Simulation summary

Formula; Case; Theory; Remark; Result
water-induced splitting of the BF₂-OSi(OH)₃ cluster (borosilicate glass model) at its B-O linkage in aqueous medium; 3 additional explicit water molecules, pure water, associative mechanism; LC-ωPBE-D3(BJ)/SMD//B3LYP-D4; "this method missed its lab check; the change with temperature is unreliable"; "common logarithm of the transition-state theory (TST) rate per bond per second in pure water at 80 °C 5.4; common logarithm of the transition-state theory (TST) rate per bond per second in pure water at 160 °C 7.0"
aqueous Sc(OH)₂(H₂O)-OSc(OH)₂(H₂O) + OH⁻ reaction (Sc–O cleavage, Sc₂O₃ cluster model); microsolvated by 3 additional H2O, c(etchant) = 1 mol/L, bond hydrolysis; PBE0-D3(BJ)/SMD//B3LYP-D4; "this method missed its lab check; the change with temperature is unreliable; the metal has fewer neighbors than in many solids, so may react far more easily than its film; the metal may hold too few waters; ωB97M-V's barriers on metals are below measured ones; forms with a further bridge, which can be much lower, were left out"; log₁₀(k_TST/s⁻¹) per bond (80 °C, [etchant] = 1 M) 5.6
oxidation by aqueous HOCl of the Si–Si bond in silicon modeled as a Si(OH)₃–SiH₃ cluster; microsolvated by 3 additional waters, 1 mol/L etchant, concerted oxidation; DLPNO-CCSD(T)/CBS//B3LYP-D4 plus ωB97M-V/SMD solvation; "this method missed its lab check; the change with temperature is unreliable"; log₁₀(k_TST/s⁻¹) per bond (80 °C, [etchant] = 1 M) -1.1
Si–O scission (cluster: Si(OSiH₃)₂(CH₃)-OSiH₃, model for: low-k OSG, etchant: aq. OH⁻); plus 3 explicit H2O, etchant conc. 1 M, proceeding associatively; PBE0-D3(BJ)/SMD//B3LYP-D4; "this method missed its lab check; the change with temperature is unreliable"; log₁₀(k_TST/s⁻¹) per bond (80 °C, [etchant] = 1 M) 1.5